| crystal | symmetry | theory | remark | formation energy [eV/atom] |
|---|---|---|---|---|
| Mg6Si2NF | Fm-3m | LAK | doubtful: it includes the strain energy of another functional's geometry | -0.68 |